Simulation summary

We ran r²SCAN on ScNbCo2Sb2 (space group Pmn21) and found that its electron effective mass is 1.42 electron masses.
We ran PET-OMAD-S (machine-learned potential) on SrPtAl2Si (space group No. 107) and found that its formation energy is -0.78 eV per atom.
When a neutral Si vacancy in PtPdSi (space group Pnma) (24-atom cell) is calculated with r2SCAN+SOC, the density of states within about 0.4 eV of the Fermi level is 0.324 states/eV per atom.
We ran AM05 on CsLiMnTe2 (space group No. 119) (remark: not the ground state) and found that its largest spin moment on one atom is 4.582 μB.